First-principles data

| crystal | space group | theory | theoretical Eg [eV] | lab value |
|---|---|---|---|---|
| Ca3Ga2P4 | C2/c | HSE06 hybrid DFT | 1.7 | - |
| Zr3Pt4 intermetallic | R-3, no. 148 | r2SCAN meta-GGA | 0.0 | - |
| TaAlP2N6 | C2/c, no. 15 | HSE06 hybrid DFT | 2.7 | - |
| Mg(BF4)Br | C2/c | r2SCAN meta-GGA | 5.6 | - |
| ordered K0.5Na0.5BiO2 | C2, no. 5 | HSE06 hybrid DFT | 2.5 | - |
| FeGaS3 | Cm | r2SCAN+rVV10 | 0.9 | - |
| GdPtCu4 intermetallic | F-43m, no. 216 | DFT (PBE) | 0.0 | - |
| rutile titanium(IV) oxide | - | HSE06+D3 | 3.5 | band gap 3.0 eV (rutile) |
| LiAcTeF2 | R3m | HSE06 hybrid DFT | 4.2 | - |
| strontium tin selenide (Sr3SnSe4) | P4/mmm, no. 123 | HSE06 hybrid DFT | 1.0 | - |
| Zn4ON2 | R3m, no. 160 | r2SCAN+rVV10 | 0.0 | - |
| NiPb | P63/mmc | r2SCAN meta-GGA | 0.0 | - |